First-principles data

| crystal | method | d_min(adatom–Al) at the lowest-energy adsorption site [Å] | zad − z_top(clean) at the lowest-energy site [Å] | abs(ms) of the adatom from Hirshfeld partitioning, lowest-energy adsorption site [Bohr magnetons] |
|---|---|---|---|---|
| lone Y ad-atom on Al(111) | r2SCAN+rVV10 | 2.63 | 2.02 | 0.00 |